| formula | system | theory | remark | result |
|---|---|---|---|---|
| hydroxylated monoclinic HfO2(-111), with 2.3 terminal OH and 2.3 bridging OH per nm² | F atom (bonded to B) of intact adsorbed BF3, coverage 0.76 per nm² | PBEsol ΔSCF on r2SCAN+rVV10 geometries | not checked against measurements | chemical shift ΔEb of the fluorine 1s binding energy relative to fluorine bonded to boron in BF3 vapour -3.36 eV |
| α-cristobalite SiO2 (101) with silanol number αOH = 4.9 nm⁻² (single silanols) | F atom (bonded to Si of the surface) of reacted XeF2 (split into FHOXe (with OH from the slab, with no bond to the surface) and F (on Si)), adsorbed at a surface density of 0.61 × 10¹⁴ per cm² | r2SCAN ΔSCF on r2SCAN+rVV10 geometries | not checked against measurements; other products may be lower | chemical shift ΔEb of the fluorine 1s binding energy relative to fluorine bonded to xenon in XeF2 vapour 1.15 eV; ΔBE_initial(F 1s) vs. F bonded to Xe in XeF2(g) 0.77 eV; F 1s BE shift due to final-state effects, referenced to F bound to Xe in XeF2 vapor 0.38 eV |